Calculated properties

formula	space group	theory	remark	result
rhombohedral InGa₄N₂As₃	#160	DFT (LDA)	doubtful: it includes the strain energy of another functional's geometry	enthalpy of formation -0.14 eV/atom
monoclinic C₇H₆P₂	#4	rVV10	doubtful: the cell isn't fully relaxed	atomic volume 11.7 Å3/atom
rhombohedral Ag₆AsPO₈	#146	AM05	-	calculated lowest direct bandgap 0.487 eV
Mn2FeSi	P4/mmm	DFT-PBEsol	-	atomic volume 11.1 Å3/atom